Calculated properties

* SnS-type single-layer SnGeSSe (top sublayer Ge + S, bottom sublayer Sn + Se), initialized with a polar distortion and relaxed: PBEsol (remark: not checked against measurements) a_armchair 4.337 Å, in-plane lattice constant along zigzag 3.935 Å, height difference h between the uppermost and lowermost atomic planes 2.65 Å, armchair component of the polar cation displacement 0.378 Å, in-plane P_2D 321 pC/m, electric potential of the vacuum above relative to the vacuum below -0.408 V
* an SnS-type monolayer of SnGeSeTe (Ge and Te above, Sn and Se below), relaxed from a polar start: r²SCAN (remark: not checked against measurements) a_armchair 4.595 Å, in-plane lattice constant along zigzag 4.173 Å, height difference h between the uppermost and lowermost atomic planes 2.86 Å, armchair component of the polar cation displacement 0.427 Å, in-plane P_2D 378 pC/m, electric potential of the vacuum above relative to the vacuum below -0.339 V